First-principles data

We ran PBE on B2 MoTa(110) surface (film thickness 18.1 Å) and found that its mean density of states in a window of roughly ±0.2 eV centred on EF is 0.757 states/eV per atom.
We ran PBEsol on PdNiSi2 [P2_1, No. 4] and found that its mean density of states in a window of roughly ±0.2 eV centred on EF is 0.297 states/eV per atom.
When the (0001) surface of Fe2O3 [R-3c] (4.4 Å film) is calculated with PBEsol (remark: doubtful), the mean density of states in a window of roughly ±0.2 eV centred on EF is 0.822 states/eV per atom, the spin polarization near EF is 26.31 % and the maximum atom-resolved spin moment is 2.405 μ_B.
We ran PBE on SnAgLi2 [Fm-3m, No. 225] and found that its mean density of states in a window of roughly ±0.2 eV centred on EF is 0.267 states/eV per atom and its mean carrier speed at the Fermi energy is 11.17 10⁵ m/s.
When ordered PdGe0.5Si0.5 [Pmn2_1, No. 31] is calculated with PBE, the mean density of states in a window of roughly ±0.2 eV centred on EF is 0.306 states/eV per atom.
When the (100) surface of MnP-type CrP [Pnma] (5.3 Å film) is calculated with PBE (remark: doubtful), the mean density of states in a window of roughly ±0.2 eV centred on EF is 1.089 states/eV per atom.
When a (110) film of AlPd (approximately 9 Å thick, with Mg on the outermost Al sites) is calculated with PBE, the mean density of states in a window of roughly ±0.2 eV centred on EF is 0.334 states/eV per atom.
We ran PBEsol on the (11-20) surface of NaMoO2 [R-3m] (7.1 Å film) and found that its mean density of states in a window of roughly ±0.2 eV centred on EF is 0.239 states/eV per atom.